Calculated properties

An O atom (bonded to 2 In and 2 Zn; 2.47 Å from the defect) at interstitial H (charge -1; as a hydroxyl; nearest metals In at 2.6 Å, Zn at 2.6 Å, In at 2.6 Å, Zn at 2.7 Å and In at 2.9 Å) in a-In-Zn-O (cation ratio In:Zn = 1:1) was studied in LAK on r²SCAN geometries (remark: such values missed their lab check; a learned potential made the glass; it may ionize in a larger cell; metals trap two of the electrons, and in HSE06 such forms are almost never as stable as charge +1), where its oxygen-17 quadrupolar coupling C_Q equals 2.64 MHz. Within r²SCAN, an O atom (bonded to 1 In, 1 Ga and 1 Zn at 1.83 to 2.10 Å) in low-density amorphous InGaZnO$_{4}$ (4.75 g/cm³) (defect-free, melt-quenched sample 2) (remark: such values missed their lab check; a learned potential made the glass) is found to have an oxygen-17 quadrupolar coupling C_Q of 3.22 MHz and a η (EFG) of 0.75. Within HSE06 on r²SCAN geometries, an O atom (bonded to 4 In; to 3 In without the defect; 2.67 Å from the defect) at an O vacancy holding two H (charge 0; as two H on metals; the missing O was bonded to 4 In; nearest metals In at 2.1 Å, In at 2.2 Å, In at 2.3 Å, In at 2.3 Å and In at 3.4 Å) in amorphous indium gallium zinc oxide with an atomic ratio of In:Ga:Zn = 10:1:1 (remark: such values missed their lab check; a learned potential made the glass) is found to have an oxygen-17 quadrupolar coupling C_Q of 2.95 MHz. Within r²SCAN, an O atom (bonded to 3 Ga; 3.38 Å from the defect) at an O vacancy holding one H (charge -1; as H on metal; the missing O was bonded to 3 Ga; nearest metals Ga at 1.9 Å, Ga at 2.0 Å, Ga at 2.6 Å, Ga at 3.2 Å and Ga at 3.4 Å) in a-In-Ga-O (cation ratio In:Ga = 1:5) (remark: such values missed their lab check; a learned potential made the glass; metals trap two of the electrons, and in HSE06 such forms are almost never as stable as charge +1) is found to have an oxygen-17 quadrupolar coupling C_Q of 5.48 MHz and a η (EFG) of 0.56. An O atom (bonded to 4 Zn; to 1 In and 3 Zn without the defect; 3.98 Å from the defect) at an O vacancy holding one H (charge +1; as H on metal; the missing O was bonded to 1 In and 2 Zn; nearest metals Zn at 2.0 Å, Zn at 2.2 Å, In at 2.5 Å, Zn at 3.0 Å and In at 3.1 Å) in amorphous indium gallium zinc oxide with an atomic ratio of In:Ga:Zn = 2:1:3 was studied in r²SCAN (remark: such values missed their lab check; a learned potential made the glass), where its oxygen-17 quadrupolar coupling C_Q equals 3.50 MHz and its η (EFG) equals 0.61. Within LAK on r²SCAN geometries, an O atom (bonded to 3 In; 3.12 Å from the defect) at an O vacancy (charge 0; the missing O was bonded to 3 In; nearest metals In at 1.9 Å, In at 2.4 Å, In at 3.1 Å, In at 3.7 Å and In at 3.8 Å) in am-In$_{2}$O$_{3}$ (remark: such values missed their lab check; a learned potential made the glass; the structure isn't a minimum in HSE06; it may ionize in a larger cell; includes a lasting rearrangement of the glass) is found to have an oxygen-17 quadrupolar coupling C_Q of 4.02 MHz. Within HSE06 on r²SCAN geometries, an O atom (bonded to 3 In and 1 Zn; 2.68 Å from the defect) at an O vacancy holding one H (charge +1; as H on metal; the missing O was bonded to 3 In and 1 Ga; nearest metals In at 2.1 Å, Ga at 2.2 Å, In at 2.3 Å, In at 2.7 Å and Zn at 3.0 Å) in amorphous indium gallium zinc oxide with an atomic ratio of In:Ga:Zn = 4:1:1 (remark: such values missed their lab check; a learned potential made the glass) is found to have an oxygen-17 quadrupolar coupling C_Q of 2.34 MHz. An O atom (of a hydroxyl; neighbours Zn at 1.96 Å (which has 4 O), In at 2.20 Å (4 O), In at 2.23 Å (6 O); H at 0.992 Å; 0.99 Å from the defect) at interstitial H (charge -1; as a hydroxyl; nearest metals Zn at 2.5 Å, Ga at 2.6 Å, In at 2.8 Å, In at 2.9 Å and In at 3.0 Å) in amorphous indium gallium zinc oxide with an atomic ratio of In:Ga:Zn = 2:3:1 was studied in r²SCAN (remark: such values missed their lab check; a learned potential made the glass; metals trap two of the electrons, and in HSE06 such forms are almost never as stable as charge +1; includes a lasting rearrangement of the glass), where its oxygen-17 quadrupolar coupling C_Q equals -4.71 MHz and its η (EFG) equals 0.14. An O atom (bonded to 4 Zn; 3.25 Å from the defect) at an O vacancy (charge +2; the missing O was bonded to 1 Ga and 3 Zn; nearest metals Zn at 1.8 Å, Zn at 2.3 Å, Zn at 2.3 Å, Ga at 2.3 Å and Ga at 3.2 Å) in amorphous indium gallium zinc oxide with an atomic ratio of In:Ga:Zn = 1:1:4 was studied in HSE06 on r²SCAN geometries (remark: such values missed their lab check; a learned potential made the glass; includes a lasting rearrangement of the glass), where its oxygen-17 quadrupolar coupling C_Q equals -1.92 MHz. Within r²SCAN, an O atom (bonded to 3 In and 1 Ga at 1.94 to 2.44 Å) in a-In-Ga-O (cation ratio In:Ga = 1:1) (defect-free, melt-quenched sample 2) (remark: such values missed their lab check; a learned potential made the glass) is found to have an oxygen-17 quadrupolar coupling C_Q of 3.62 MHz and a η (EFG) of 0.88. Within r²SCAN, an O atom (bonded to 3 Ga; 2.86 Å from the defect) at interstitial H (charge -1; as H on metal; nearest metals Ga at 1.5 Å, Ga at 2.9 Å, Ga at 2.9 Å, Ga at 3.0 Å and Ga at 3.3 Å) in am-Ga$_{2}$O$_{3}$ (remark: such values missed their lab check; a learned potential made the glass; usually not the lowest form at this charge) is found to have an oxygen-17 quadrupolar coupling C_Q of 4.84 MHz and a η (EFG) of 0.78. Within LAK on r²SCAN geometries, an O atom (bonded to 2 In and 1 Ga; 2.67 Å from the defect) at interstitial H (charge +1; as a hydroxyl; nearest metals In at 2.7 Å, In at 2.8 Å, In at 2.8 Å, In at 3.0 Å and In at 3.0 Å) in a-In-Ga-O (cation ratio In:Ga = 3:1) (remark: such values missed their lab check; a learned potential made the glass; includes a lasting rearrangement of the glass) is found to have an oxygen-17 quadrupolar coupling C_Q of 4.43 MHz. Within r²SCAN, an O atom (bonded to 2 In and 2 Zn at 1.96 to 2.18 Å) in amorphous In-Ga-Zn oxide (In:Ga:Zn = 2:1:1) (defect-free, quenched sample 4) (remark: such values missed their lab check; a learned potential made the glass) is found to have an oxygen-17 quadrupolar coupling C_Q of 1.72 MHz and a η (EFG) of 0.50. An O atom (bonded to 3 In and 1 Zn; 2.89 Å from the defect) at interstitial H (charge -1; as H on metal; nearest metals Zn at 1.7 Å, Zn at 1.8 Å, In at 2.4 Å, In at 3.2 Å and Ga at 3.2 Å) in amorphous indium gallium zinc oxide with an atomic ratio of In:Ga:Zn = 4:2:3 was studied in LAK on r²SCAN geometries (remark: such values missed their lab check; a learned potential made the glass; usually not the lowest form at this charge; includes a lasting rearrangement of the glass), where its oxygen-17 quadrupolar coupling C_Q equals 2.39 MHz. Within LAK on r²SCAN geometries, an O atom (bonded to 2 In and 1 Zn; 2.39 Å from the defect) at interstitial H (charge +1; as a hydroxyl; nearest metals Zn at 2.5 Å, Zn at 2.6 Å, In at 2.7 Å, In at 3.0 Å and Zn at 3.3 Å) in amorphous indium gallium zinc oxide with an atomic ratio of In:Ga:Zn = 5:1:6 (remark: such values missed their lab check; a learned potential made the glass) is found to have an oxygen-17 quadrupolar coupling C_Q of 3.92 MHz. Within HSE06 on r²SCAN geometries, an O atom (bonded to 3 In and 1 Zn; 2.66 Å from the defect) at interstitial H (charge -1; as a hydroxyl; nearest metals In at 2.4 Å, In at 2.5 Å, In at 2.9 Å, Ga at 2.9 Å and Ga at 3.3 Å) in amorphous indium gallium zinc oxide with an atomic ratio of In:Ga:Zn = 3:1:1 (remark: such values missed their lab check; a learned potential made the glass; metals trap two of the electrons, and in HSE06 such forms are almost never as stable as charge +1) is found to have an oxygen-17 quadrupolar coupling C_Q of 3.51 MHz. An O atom (bonded to 2 In and 1 Ga; 1.85 Å from the defect) at interstitial H (charge +1; as a hydroxyl; nearest metals Ga at 2.4 Å, Ga at 2.4 Å, In at 2.9 Å, In at 3.1 Å and Ga at 3.1 Å) in amorphous indium gallium zinc oxide with an atomic ratio of In:Ga:Zn = 2:2:1 was studied in r²SCAN (remark: such values missed their lab check; a learned potential made the glass), where its oxygen-17 quadrupolar coupling C_Q equals 3.53 MHz and its η (EFG) equals 0.76. Within HSE06 on r²SCAN geometries, an O atom (bonded to 2 In and 2 Zn; 3.26 Å from the defect) at an O vacancy (charge +2; the missing O was bonded to 2 In and 2 Zn; nearest metals Zn at 2.3 Å, In at 2.6 Å, Zn at 2.8 Å, In at 2.8 Å and Ga at 3.1 Å) in amorphous indium gallium zinc oxide with an atomic ratio of In:Ga:Zn = 5:1:3 (remark: such values missed their lab check; a learned potential made the glass; includes a lasting rearrangement of the glass) is found to have an oxygen-17 quadrupolar coupling C_Q of 3.34 MHz. An O atom (bonded to 3 In and 1 Zn at 2.01 to 2.20 Å) in amorphous In-Ga-Zn oxide (In:Ga:Zn = 3:2:1) (defect-free, quenched sample 1) was studied in r²SCAN with semicore states (remark: such values missed their lab check; a learned potential made the glass), where its oxygen-17 quadrupolar coupling C_Q equals 3.02 MHz. Within LAK on r²SCAN geometries, an O atom (bonded to 2 Ga and 2 Zn; 2.99 Å from the defect) at interstitial H (charge +1; as a hydroxyl; nearest metals Ga at 2.3 Å, Ga at 2.3 Å, Zn at 2.7 Å, In at 2.8 Å and Zn at 3.0 Å) in amorphous indium gallium zinc oxide with an atomic ratio of In:Ga:Zn = 2:1:2 (remark: such values missed their lab check; a learned potential made the glass) is found to have an oxygen-17 quadrupolar coupling C_Q of 4.26 MHz. Within r²SCAN, an O atom (bonded to 2 In and 1 Ga; 2.82 Å from the defect) at interstitial H (charge -1; as a hydroxyl; nearest metals Zn at 2.4 Å, Zn at 2.4 Å, In at 2.6 Å, In at 2.7 Å and In at 2.9 Å) in amorphous indium gallium zinc oxide with an atomic ratio of In:Ga:Zn = 3:1:2 (remark: such values missed their lab check; a learned potential made the glass; the structure isn't a minimum in HSE06; it may ionize in a larger cell; metals trap two of the electrons, and in HSE06 such forms are almost never as stable as charge +1; includes a lasting rearrangement of the glass) is found to have an oxygen-17 quadrupolar coupling C_Q of 4.17 MHz and a η (EFG) of 0.50. Within HSE06 on r²SCAN geometries, an O atom (neighbours Zn at 1.98 Å (which has 4 O), In at 2.06 Å (5 O), Zn at 2.07 Å (4 O), In at 2.17 Å (5 O); 3.47 Å from the defect) at an O vacancy (charge +2; the missing O was bonded to 1 In and 3 Zn; nearest metals Zn at 1.7 Å, In at 2.0 Å, Zn at 2.6 Å, Zn at 3.1 Å and Zn at 3.2 Å) in a-In-Zn-O (cation ratio In:Zn = 1:3) (remark: such values missed their lab check; a learned potential made the glass) is found to have an oxygen-17 quadrupolar coupling C_Q of -2.66 MHz and a η (EFG) of 0.70. Within LAK on r²SCAN geometries, an O atom (bonded to 2 Ga and 1 Zn at 1.82 to 2.00 Å) (the higher in coupling of 2 such) in amorphous In-Ga-Zn oxide (In:Ga:Zn = 1:3:2) (defect-free, quenched sample 7) (remark: such values missed their lab check; a learned potential made the glass) is found to have an oxygen-17 quadrupolar coupling C_Q of 5.23 MHz. An O atom (bonded to 3 In and 1 Zn; 2.64 Å from the defect) at an O vacancy holding one H (charge +1; as H on metal; the missing O was bonded to 4 In and 1 Zn; nearest metals Zn at 1.9 Å, In at 2.4 Å, In at 2.6 Å, In at 2.8 Å and In at 2.8 Å) in amorphous In-Zn oxide (In:Zn = 5:1) was studied in HSE06 on r²SCAN geometries (remark: such values missed their lab check; a learned potential made the glass), where its oxygen-17 quadrupolar coupling C_Q equals -1.95 MHz.